First-principles data

dissociation of adsorbed HN(CH$_3$)$_2$ into adsorbed CH$_3$NHCH$_2$ and H on Ir(111)
functional: harmonic transition-state theory on r2SCAN+rVV10//rev-vdW-DF2
remark: the same calculation in rev-vdW-DF2 missed its lab check on barriers
log10 of the forward rate constant in s⁻¹ (200 °C): 6.1
log10 of the forward rate constant in s⁻¹ (300 °C): 7.3
log10 of the forward rate constant in s⁻¹ (400 °C): 8.1
log10 of the backward rate constant in s⁻¹ (300 °C, per site at unit coverages): 3.7
log10 of the reaction probability per collision from the gas (300 °C): 0.0

gas-phase DEA reaction C$_2$F$_5$Br + e⁻ → CF$_2$BrCF$_2$ + F⁻, parent molecule: bromopentafluoroethane
functional: CCSD(T)//ωB97X-D3(BJ)
remark: not checked against measurements
thermochemical threshold energy at 0 K: 1.94 eV

one silver atom on an unsupported 1T-phase PtS$_2$ monolayer with one sulfur vacancy on the upper side
functional: r2SCAN+rVV10
remark: not checked against measurements
barrier to pass through the sheet from where it lands (from above): 3.03 eV
barrier to pass through the sheet from where it lands (from below): 2.17 eV

the gas-phase dissociative ionization e⁻ + TiCl(OMe)3 → TiCl(OMe)2⁺ + OCH3 + 2 e⁻
functional: ωB97M-V//ωB97X-D3(BJ)
remark: not checked against measurements
thermochemical threshold energy at 0 K: 11.32 eV

amorphous mixed oxide of indium, gallium and zinc in the atomic proportions 1:1:2, O atom (bonded to 1 In, 1 Ga and 2 Zn; to 1 Ga and 2 Zn without the defect; 3.09 Å from the defect) at an O vacancy holding one H (charge +1; as H on metal; the missing O was bonded to 1 In and 2 Zn; nearest metals Zn at 1.8 Å, In at 2.0 Å, Zn at 2.8 Å, Zn at 2.9 Å and Zn at 3.0 Å)
functional: LAK on r2SCAN geometries
remark: such values missed their lab check; a learned potential made the glass
quadrupole coupling C_Q of ¹⁷O: 2.75 MHz

gas-phase electron-impact dissociative ionization e + BH$_2$(PH$_3$) → BH$_2$⁺ + PH$_3$ + 2e
functional: B2GP-PLYP-D3(BJ)//ωB97X-D3(BJ)
remark: not checked against measurements
thermochemical threshold energy at 0 K: 9.68 eV

bare Ru(0001), Si atom (in Cl3Si; bonded to 3 Cl, and to 2 Ru of the surface) of reacted SiCl4 (split into Cl3Si (on Ru) and Cl (on Ru)), coverage 0.99 per nm²
functional: r2SCAN ΔSCF on r2SCAN+rVV10 geometries
remark: its lab check passed, but had no case like this; other products may be lower
core-level Si 2p3/2 binding energy (from the Fermi level, calibrated to one measured line): 101.39 eV

HfTe3 in P21/m, r2SCAN structure, axes b < a < c
functional: HSE06 + Boltzmann transport with a constant mean free path
remark: the same calculation in r2SCAN missed its lab check; without dispersion, so weakly bound layers or chains may lie too far apart; so anisotropic that a polycrystal's value can lie far from the mean; numerically unsure, as it hardly conducts in one direction
ordinary weak-field Hall coefficient at 295 K (negative if electron-like) (averaged over directions): -29.1 ×10⁻¹⁰ m³/C

melt-quenched amorphous InGaZnO$_4$ (quench rate 3 K/ps), O atom (bonded to 3 Ga; 3.20 Å from the defect) at an O vacancy (charge +2; the missing O was bonded to 2 In, 1 Ga and 1 Zn; nearest metals In at 2.4 Å, In at 2.5 Å, Zn at 2.5 Å, Ga at 2.9 Å and Ga at 3.4 Å)
functional: LAK on r2SCAN geometries
remark: such values missed their lab check; a learned potential made the glass
quadrupole coupling C_Q of ¹⁷O: 5.68 MHz

amorphous mixed oxide of indium, gallium and zinc in the atomic proportions 3:1:1, O atom (bonded to 2 In, 1 Ga and 1 Zn; 3.86 Å from the defect) at an O vacancy (charge 0; the missing O was bonded to 3 In; nearest metals In at 1.9 Å, In at 1.9 Å, In at 2.0 Å, Ga at 3.5 Å and In at 3.8 Å)
functional: LAK on r2SCAN geometries
remark: such values missed their lab check; a learned potential made the glass
quadrupole coupling C_Q of ¹⁷O: 2.80 MHz

SiO$_2$(101) (α-cristobalite, single SiOH: 4.9 nm⁻²), C atom (in C10H29N4Ta; bonded to N and 3 C) of reacted Ta(NtBu)(NMe2)3 (turned into C10H29N4Ta (with H2 from the slab, on O)), θ = 0.61 nm⁻²
functional: r2SCAN+rVV10
remark: other products may be lower
bond length C-N: 1.45 Å
bond length C-C: 1.53 Å
height above the adsorbate-free surface's top heavy atom: 3.1 Å

Nb in Im$\bar{3}$m, cubic, free-standing 1.52 nm diameter [100] nanowire, 33 atoms in one repeat length
functional: PBEsol on rescaled r2SCAN geometries
remark: not checked against measurements
excess energy over the bulk crystal (0 K): 0.737 eV/atom
excess energy per nominal surface area (0 K): 2.51 J/m²

adsorbed Cu(CH$_3$CH(CH$_3$)NC(CH$_3$)NC(CH$_3$)CH$_3$) on Cu(111)
functional: rev-vdW-DF2
net Bader charge on the adsorbate: 0.33 e
work function change on adsorption (one adsorbate per 1.41 nm²): -1.24 eV
highest harmonic wavenumber of the adsorbate: 3058 cm-1

bare (110) face of molybdenum, reaction Mo(CO)6 → Mo(CO)5* + CO* at a full inhibitor layer of HCOOH (bound by HCOOH → CHO2* + ½ H2; 7.2 per nm²), less one molecule per cell,, 1.54 nm² surface unit cell, gas-phase pressure of 10 Pa
functional: transition-state theory on r2SCAN+rVV10
remark: not checked against measurements; from a constrained structure, not a true saddle; the inhibitors move aside, over an unknown barrier; the top may be a constrained point on the way into the layer; with estimated vibrations
log10 of the net rate per site in s⁻¹, ignoring competing reactions (150 °C): -11.8
log10 of the net rate per site in s⁻¹, ignoring competing reactions (250 °C): -10.0
log10 of the net rate per site in s⁻¹, ignoring competing reactions (350 °C): -8.7

YAG (Y3Al5O12) in Ia-3d, La on Y's site
functional: DD-RSH-CAM
remark: this charge state isn't settled
distance from the La atom to its nearest neighbour, O (charge +2): 2.37 Å
displacement of the La atom from the lattice site (charge +2): 0.24 Å
distance from the La atom to its nearest neighbour, O (charge +1): 2.32 Å
displacement of the La atom from the lattice site (charge +1): 0.04 Å
distance from the La atom to its nearest neighbour, O (charge 0): 2.39 Å
displacement of the La atom from the lattice site (charge 0): 0.00 Å

fluorinated (0001)-oriented alpha-phase Al$_2$O$_3$, fluorine areal density 15.3×10¹⁴ cm⁻², reaction Al(NMe2)2* + F* → Al vacancy + AlF(NMe2)2(g) at a top Al atom (originally bonded to 3 O and 3 F), 1.37 nm² surface cell
functional: HSE06-D3(BJ)//r2SCAN+rVV10
remark: not checked against measurements; a state may be metastable
desorption energy of the etch product: 2.04 eV

Si$_2$N$_2$O (amorphous), reaction Si-O + NH3 → Si-NH2 + H-O of one molecule with one Si-O bond, single typical site: bond length 1.61 Å, Si under attack with 1 O and 3 N neighbors, departing O with 2 Si neighbors and a bond angle of 163°
functional: r2SCAN on r2SCAN+rVV10 geometries
remark: barely checked against measurements; a learned potential made the glass; other bonds change too; probably about 0.2 eV too low, to judge by coupled cluster on molecules; the highest of 2 saddles; includes the molecule's move from another atom, where it may react more easily; a higher saddle may lie on the way
activation barrier (from the molecule's lowest state beside the bond): 3.65 eV

cyclo[C(CH3)(SiH3)CHCHCHCH] adsorbed on Si-terminated PtSi(011) (axes b < a < c)
functional: optB88-vdW//rev-vdW-DF2
remark: the same calculation in rev-vdW-DF2 missed its lab check
adsorption energy (negative if bound): -1.80 eV
formation energy (against CH4(g), SiH4(g) and H2(g)): 4.78 eV

A-La$_2$O$_3$, H interstitial defect, total magnetization (μB): 0 for q = +1, 1 for q = 0
functional: DD-r2SCAN
remark: one charge is never the lowest (negative U)
transition level above valence band (+1/0): 5.31 eV
transition level below conduction band (+1/0): 0.72 eV

aqueous reaction HF + H12N4O2Si4 (SMILES O[Si]1(O)N[SiH2]N[SiH2]N[SiH2]N1) → SiF(OH)2(NHSiH2NHSiH2NHSiH2NH2), 1 M undissociated species in pure water, implicit solvent only
functional: DLPNO-CCSD(T)/CBS//B3LYP-D4 plus ωB97M-V/SMD solvation
remark: checked against only a few measurements; the continuum hydrates HF too weakly
Gibbs energy of reaction at 25 °C: -54.3 kJ/mol

substitutional N on one Si site 0.4 Å below the Si-terminated TaSi$_2$(10$\bar{1}$2) surface, N moves off-site on relaxation
functional: r2SCAN+rVV10 on rescaled rev-vdW-DF2 geometries
remark: the same calculation in rev-vdW-DF2 missed its lab check on pure metals
substitution energy (N taken from gaseous NH3 minus 3/2 H2, Si returned to solid Si): 1.09 eV
segregation energy (from the like site 4.2 Å deep, negative if this site is favored): -2.08 eV

monolayer MoS$_2$ with an adsorbed W_5 cluster, minimum-energy surface-parallel geometry
functional: r2SCAN+rVV10
remark: the program warned about an electronic state; the flat form isn't level
shortest W-W distance within the cluster: 2.35 Å
shortest distance to a surface S atom: 2.25 Å
net Bader charge on the cluster: 2.23 e
net Hirshfeld spin moment on the cluster: 0.0 μB
adhesion energy against the free cluster frozen in this shape (positive if bound): 6.30 eV

N interstitial at the (101) twin boundary of MnP-type NiSi, solute coverage 1.98 atoms/nm²
functional: r2SCAN + Landauer transport
remark: this method missed its lab check on pure metals' clean boundaries; a lower structure may exist; may not be converged
specific resistance added to the clean boundary's: 1.11 fΩ m²
specific resistance: 2.78 fΩ m²
mean electron reflection probability: 63.5 %
Landauer conductance per area: 0.2282 ×10¹⁵ S/m²

initially bare Al(110), after adsorbing 17.8 F per nm², reaction 1/2 F2(g) → F(surface), 0.90 nm² cell
functional: r2SCAN+rVV10
remark: this method missed its lab check; a rebuilt layer, which a real surface needn't reach
mean reaction energy (from zero up to this coverage): -4.86 eV
mean reaction energy (from 13.3 per nm² up to this coverage): -4.98 eV

thin-film Al$_{0.67}$Sc$_{0.33}$N(0001) capacitor (wurtzite phase, SrO-terminated SrNbO$_3$(001) electrodes, short-circuited), 8 cation planes thick, ordered alloy with zigzag chains of the rarer cation, cubic perovskite SrNbO3 strained to fit the film, abrupt single-domain model, planes counted from the interface that the polarization points away from
functional: r2SCAN+rVV10
remark: not checked against measurements; an electrode reconstructed
density of states at the Fermi level in cation plane 1: 0.00013 per eV per cation
density of states at the Fermi level in cation plane 2: 7.5e-05 per eV per cation
density of states at the Fermi level in cation plane 3: 0.00038 per eV per cation
density of states at the Fermi level in cation plane 4: 0.0028 per eV per cation
density of states at the Fermi level in cation plane 5: 0.017 per eV per cation
density of states at the Fermi level in cation plane 6: 0.063 per eV per cation

one H2O molecule on free-standing monolayer h-BN with a ten-atom hole (two fused rings) whose 8 rim atoms each carry one H, the relaxed defect's two sides differ, and one is called the upper
functional: RPBE-D3(0) on r2SCAN+rVV10 geometries
remark: r2SCAN+rVV10 missed its lab check on the few such cases measured; bonds of the sheet break open; the molecule pulls one of the sheet's atoms from its place; H2 comes free of the sheet; one such state, which may not be the lowest
energy relative to the free gas (dissociated): -0.88 eV

CSL Σ=3 asymmetric tilt boundary in fcc Rh, with (7 7 $\bar{1}$1) of one grain facing ($\bar{5}$ $\bar{5}$ 13) of the other and a common [1$\bar{1}$0] tilt axis
functional: r²SCAN
remark: this method missed its lab check
grain boundary energy: 1.159 J/m²
excess volume per area: 0.26 Å

dissociation of adsorbed CH$_3$N(CH$_2$)CH$_3$ into adsorbed CH$_3$N(CH$_2$)CH$_2$ and H on Pt(111)
functional: RPBE//rev-vdW-DF2
remark: not checked against measurements
reaction energy (each species adsorbed separately): 0.02 eV

amorphous mixed oxide of indium, gallium and zinc in the atomic proportions 1:1:4, Zn atom (bonded to 4 O at 1.93 to 2.02 Å), defect-free, melt-quenched sample 1
functional: r2SCAN with semicore states
remark: such values missed their lab check; a learned potential made the glass
quadrupole coupling C_Q of ⁶⁷Zn: 21.8 MHz

MgO, Ba substituting for Mg, zero net charge
functional: HSE06 (partly with r2SCAN force constants) + T-matrix
remark: not checked against measurements
resonant phonon-scattering frequency: 3.2 THz

amorphous GaZnO_x (Ga/Zn = 1/2), Zn atom (bonded to 4 O at 1.96 to 2.03 Å), defect-free, melt-quenched sample 2
functional: LAK on r2SCAN geometries
remark: such values missed their lab check; a learned potential made the glass
quadrupole coupling C_Q of ⁶⁷Zn: -14.5 MHz

single gas-phase pair of neutral Br and Lu atoms, lowest-energy electronic state found
functional: scalar-relativistic r2SCAN
highest occupied orbital energy (1.4 Å apart): -3.87 eV
highest occupied orbital energy (1.5 Å apart): -3.88 eV
highest occupied orbital energy (1.6 Å apart): -3.86 eV
highest occupied orbital energy (1.8 Å apart): -3.94 eV
highest occupied orbital energy (2 Å apart): -4.10 eV
highest occupied orbital energy (2.2 Å apart): -4.31 eV